Simulation summary

Formula, Functional, Remark, log10(kf/s⁻¹) at 200 °C, log10(kf/s⁻¹) at 300 °C, log10(kf/s⁻¹) at 400 °C, "log10(k_rev/s⁻¹) at 300 °C, per site at unit coverages"
the reaction CH3C(C)CH3* → CH3C(C)CH2* + H* on Al/Ni-terminated NiAl(110), harmonic transition-state theory on r²SCAN+rVV10//rev-vdW-DF2, the same calculation in rev-vdW-DF2 missed its lab check on barriers; the surface itself rearranges, 0.8, 2.6, 3.9, 5.5